Within PBEsol at r2SCAN's lattice, the N<sub>O</sub>-In<sub>Sn</sub> complex in alpha-stannous oxide (q = 0, point group Cs) is found to have an average N–Sn bond length over 3 bonds to the defect N of 2.162 Å.